{"formula": "full-Heusler SnCo2Sc", "case": "(001)-plane biaxial strain: -1.5%", "xc": "hybrid DFT (HSE06)", "calculated E_g [eV]": 0.00}
{"formula": "tetragonal InZnRh2", "sg": "P4/mmm", "case": "(110) plane strained biaxially by +2%, remaining dimensions unchanged", "xc": "PET-OMat-S (machine-learned potential)", "strain-induced change in total energy [meV per atom]": 12.91, "mean in-plane stress σ_∥ (positive = tensile) [GPa]": 6.369}